| compound | case | functional | remark | result |
|---|---|---|---|---|
| amorphous In-Ga-O with In:Ga = 1:5 | O atom (bonded to 3 Ga; 3.49 Å from the defect) at an O vacancy (charge 0; the missing O was bonded to 3 Ga; nearest metals Ga at 1.5 Å, Ga at 1.6 Å, Ga at 2.1 Å, Ga at 3.3 Å and Ga at 3.4 Å) | r²SCAN | not checked against measurements; a learned potential made the glass; with the core hole its sign may differ | initial-state O 1s binding energy relative to the average for oxygen in the defect-free film 0.18 eV; initial-state O 1s core-level shift (CLS) from the same atom's binding energy in the pristine structure 0.07 eV |
| amorphous In-Ga-O with In:Ga = 1:2 | O atom (bonded to 3 In and 1 Ga; 3.16 Å from the defect) at an O vacancy holding one H (charge +1; as H on metal; the missing O was bonded to 2 Ga; nearest metals Ga at 1.8 Å, Ga at 2.0 Å, Ga at 2.7 Å, In at 3.3 Å and In at 3.6 Å) | r²SCAN | not checked against measurements; a learned potential made the glass; without the cell's charged background, about 0.2 eV higher per unit of positive charge; with the core hole its sign may differ | initial-state O 1s binding energy relative to the average for oxygen in the defect-free film -0.13 eV; initial-state O 1s core-level shift (CLS) from the same atom's binding energy in the pristine structure 0.01 eV |
| amorphous oxide with a metal composition of In:Ga:Zn = 1:1:2 | O atom (bonded to 1 Ga and 2 Zn; to 2 Ga and 1 Zn without the defect; 3.49 Å from the defect) at interstitial H (charge +1; as a hydroxyl; nearest metals Ga at 2.5 Å, Zn at 2.6 Å, Ga at 2.7 Å, In at 2.7 Å and In at 2.8 Å) | r²SCAN | not checked against measurements; a learned potential made the glass; includes a lasting rearrangement of the glass; without the cell's charged background, about 0.2 eV higher per unit of positive charge; with the core hole its sign may differ | initial-state O 1s binding energy relative to the average for oxygen in the defect-free film 0.12 eV; initial-state O 1s core-level shift (CLS) from the same atom's binding energy in the pristine structure 0.29 eV |
| amorphous In-Zn-O with In:Zn = 2:1 | O atom (neighbours Zn at 1.98 Å (which has 4 O), In at 2.11 Å (5 O), In at 2.16 Å (5 O), In at 2.22 Å (5 O)), defect-free, quenched sample 4 | r²SCAN | not checked against measurements; a learned potential made the glass | initial-state O 1s binding energy relative to the average for oxygen in the defect-free film 0.52 eV |
| amorphous Ga-Zn-O with Ga:Zn = 5:1 | O atom (bonded to 3 Ga; 3.94 Å from the defect) at an O vacancy holding two H (charge 0; as two H on metals; the missing O was bonded to 3 Ga; nearest metals Ga at 1.7 Å, Ga at 1.9 Å, Ga at 2.0 Å, Ga at 3.2 Å and Zn at 3.2 Å) | r²SCAN | not checked against measurements; a learned potential made the glass; includes a lasting rearrangement of the glass; with the core hole its sign may differ | initial-state O 1s binding energy relative to the average for oxygen in the defect-free film 0.21 eV; initial-state O 1s core-level shift (CLS) from the same atom's binding energy in the pristine structure -0.14 eV |
| amorphous oxide with a metal composition of In:Ga:Zn = 2:3:1 | O atom (bonded to 2 In and 1 Ga; 2.18 Å from the defect) at interstitial H (charge +1; as a hydroxyl; nearest metals Ga at 2.4 Å, Ga at 2.5 Å, Ga at 2.9 Å, Ga at 2.9 Å and In at 3.4 Å) | r²SCAN | not checked against measurements; a learned potential made the glass; without the cell's charged background, about 0.2 eV higher per unit of positive charge; with the core hole its sign may differ | initial-state O 1s binding energy relative to the average for oxygen in the defect-free film 0.12 eV; initial-state O 1s core-level shift (CLS) from the same atom's binding energy in the pristine structure 0.33 eV |
| amorphous Ga2O3 | O atom (bonded to 3 Ga; 3.68 Å from the defect) at an O vacancy (charge +2; the missing O was bonded to 3 Ga; nearest metals Ga at 1.6 Å, Ga at 2.1 Å, Ga at 2.2 Å, Ga at 3.1 Å and Ga at 3.3 Å) | r²SCAN | not checked against measurements; a learned potential made the glass; includes a lasting rearrangement of the glass; without the cell's charged background, about 0.2 eV higher per unit of positive charge; with the core hole its sign may differ | initial-state O 1s binding energy relative to the average for oxygen in the defect-free film -0.12 eV; initial-state O 1s core-level shift (CLS) from the same atom's binding energy in the pristine structure 0.04 eV |
| amorphous In2O3 | O atom (bonded to 4 In; 3.50 Å from the defect) (the higher in shift of 2 such) at an O vacancy (charge +2; the missing O was bonded to 3 In; nearest metals In at 2.2 Å, In at 2.3 Å, In at 2.4 Å, In at 3.1 Å and In at 3.2 Å) | r²SCAN | not checked against measurements; a learned potential made the glass; without the cell's charged background, about 0.2 eV higher per unit of positive charge; with the core hole its sign may differ | initial-state O 1s binding energy relative to the average for oxygen in the defect-free film 0.12 eV; initial-state O 1s core-level shift (CLS) from the same atom's binding energy in the pristine structure -0.09 eV |
| amorphous oxide with a metal composition of In:Ga:Zn = 1:3:6 | O atom (bonded to 1 Ga and 2 Zn; 2.77 Å from the defect) at an O vacancy holding one H (charge +1; as H on metal; the missing O was bonded to 1 Ga and 3 Zn; nearest metals Ga at 1.8 Å, Zn at 2.0 Å, Zn at 2.3 Å, Zn at 2.8 Å and Ga at 3.4 Å) | r²SCAN | not checked against measurements; a learned potential made the glass; without the cell's charged background, about 0.2 eV higher per unit of positive charge; with the core hole its sign may differ | initial-state O 1s binding energy relative to the average for oxygen in the defect-free film 0.09 eV; initial-state O 1s core-level shift (CLS) from the same atom's binding energy in the pristine structure 0.07 eV |
| low-density amorphous structure of InGaZnO4 at 5.24 grams per cubic centimetre | O atom (bonded to 1 In, 1 Ga and 1 Zn; 2.97 Å from the defect) at an O vacancy with one H 2.8 Å away (charge -1; as H on metal; the missing O was bonded to 2 Ga and 2 Zn; the metals nearest to the vacant site are Ga at 1.5 Å, Ga at 1.6 Å, Zn at 2.5 Å, Zn at 2.8 Å and Ga at 3.6 Å) | r²SCAN | not checked against measurements; a learned potential made the glass; metals trap two of the electrons, and in HSE06 such forms are almost never as stable as charge +1; without the cell's charged background, about 0.2 eV higher per unit of positive charge; with the core hole its sign may differ | initial-state O 1s binding energy relative to the average for oxygen in the defect-free film -0.76 eV; initial-state O 1s core-level shift (CLS) from the same atom's binding energy in the pristine structure -0.42 eV |
| amorphous oxide with a metal composition of In:Ga:Zn = 3:2:1 | O atom (bonded to 2 In, 1 Ga and 1 Zn; 3.28 Å from the defect) at an O vacancy holding two H (charge 0; as two H on metals; the missing O was bonded to 2 In and 1 Ga; nearest metals Ga at 2.0 Å, In at 2.0 Å, In at 2.2 Å, Ga at 3.2 Å and Ga at 3.4 Å) | r²SCAN | not checked against measurements; a learned potential made the glass; with the core hole its sign may differ | initial-state O 1s binding energy relative to the average for oxygen in the defect-free film 0.32 eV; initial-state O 1s core-level shift (CLS) from the same atom's binding energy in the pristine structure -0.01 eV |
| amorphous oxide with a metal composition of In:Ga:Zn = 2:1:2 | O atom (bonded to 3 In and 1 Zn; 2.49 Å from the defect) at an O vacancy (charge +2; the missing O was bonded to 3 In; nearest metals In at 2.3 Å, In at 2.4 Å, In at 2.5 Å, Zn at 3.2 Å and In at 3.4 Å) | r²SCAN | not checked against measurements; a learned potential made the glass; includes a lasting rearrangement of the glass; without the cell's charged background, about 0.2 eV higher per unit of positive charge; with the core hole its sign may differ | initial-state O 1s binding energy relative to the average for oxygen in the defect-free film 1.00 eV; initial-state O 1s core-level shift (CLS) from the same atom's binding energy in the pristine structure 0.59 eV |
| amorphous In-Zn-O with In:Zn = 1:1 | O atom (bonded to 3 In and 1 Zn; 3.17 Å from the defect) at an O vacancy holding two H (charge +2; as one H on metal and a hydroxyl; the missing O was bonded to 3 In and 1 Zn; nearest metals Zn at 1.8 Å, In at 2.2 Å, In at 2.3 Å, In at 2.8 Å and In at 3.0 Å) | r²SCAN | not checked against measurements; a learned potential made the glass; without the cell's charged background, about 0.2 eV higher per unit of positive charge; with the core hole its sign may differ | initial-state O 1s binding energy relative to the average for oxygen in the defect-free film 0.54 eV; initial-state O 1s core-level shift (CLS) from the same atom's binding energy in the pristine structure 0.11 eV |
| amorphous In-Ga-O with In:Ga = 2:1 | O atom (bonded to 2 In and 1 Ga; to 3 In and 1 Ga without the defect; 2.88 Å from the defect) at an O vacancy holding two H (charge 0; as two H on metals; the missing O was bonded to 2 In and 1 Ga; nearest metals Ga at 1.9 Å, In at 2.0 Å, In at 2.1 Å, In at 3.4 Å and In at 3.8 Å) | r²SCAN | not checked against measurements; a learned potential made the glass; the structure isn't a minimum in HSE06; includes a lasting rearrangement of the glass; with the core hole its sign may differ | initial-state O 1s binding energy relative to the average for oxygen in the defect-free film -0.25 eV; initial-state O 1s core-level shift (CLS) from the same atom's binding energy in the pristine structure -0.75 eV |
| amorphous Ga-Zn-O with Ga:Zn = 1:1 | O atom (bonded to 2 Ga and 2 Zn; 3.06 Å from the defect) at an O vacancy holding two H (charge 0; as two H on metals; the missing O was bonded to 2 Ga and 1 Zn; nearest metals Ga at 1.8 Å, Zn at 2.0 Å, Zn at 3.0 Å, Zn at 3.1 Å and Ga at 3.2 Å) | r²SCAN | not checked against measurements; a learned potential made the glass; includes a lasting rearrangement of the glass; with the core hole its sign may differ | initial-state O 1s binding energy relative to the average for oxygen in the defect-free film 1.01 eV; initial-state O 1s core-level shift (CLS) from the same atom's binding energy in the pristine structure -0.05 eV |
| amorphous Ga-Zn-O with Ga:Zn = 1:5 | O atom (neighbours Zn at 1.89 Å (which has 4 O), Zn at 1.89 Å (4 O), Zn at 1.94 Å (4 O); 2.55 Å from the defect) at interstitial H (charge -1; as H on metal; nearest metals Zn at 1.6 Å, Zn at 1.7 Å, Zn at 2.4 Å, Zn at 2.4 Å and Zn at 3.0 Å) | r²SCAN | not checked against measurements; a learned potential made the glass; usually not the lowest form at this charge; without the cell's charged background, about 0.2 eV higher per unit of positive charge; with the core hole its sign may differ | initial-state O 1s binding energy relative to the average for oxygen in the defect-free film -0.99 eV; initial-state O 1s core-level shift (CLS) from the same atom's binding energy in the pristine structure -0.81 eV |